First-principles data

We ran DFT (PBEsol) on Pd4Te3S5 (space group R3) (remark: doubtful: it includes the strain energy of another functional's geometry) and found that its energy of mixing from PdTe2 and PdS2 in the Pa-3 structure is 46.25 meV/atom.